Computed values

SrCaNI (R3m), neutral Ca interstitial, 28-atom cell, from the pure elements; PBEsol; energy of formation: 3.92 eV
orthorhombic YScN2 (Pmmm); SevenNet-l3i5 (machine-learned potential); bulk modulus K: 170 GPa
Hf3TiSe6Te2 (P2/m); r2SCAN+D3(BJ); a-axis lattice constant: 6.503 Å; unit-cell edge length b: 3.742 Å; unit cell dimension c: 12.71 Å
(11-20)-oriented rhombohedral CuGeAsSe surface (R3m), 5.9 Å film; PBEsol (remark: doubtful); electronic density of states near the Fermi level (within about 0.2 eV): 0.448 states/eV per atom